Simulation summary

[HSE06] AuGe₂S₂ (No. 12): calculated band gap including spin-orbit coupling = 0.00 eV
[HSE06] ZrTe₂ (No. 186): calculated band gap including spin-orbit coupling = 0.00 eV
[HSE06] Sn₂Se₃ (No. 166): calculated band gap including spin-orbit coupling = 0.00 eV
[r2SCAN+rVV10] Li₄Y₃PaTe₈ (No. 166): calculated band gap including spin-orbit coupling = 0.00 eV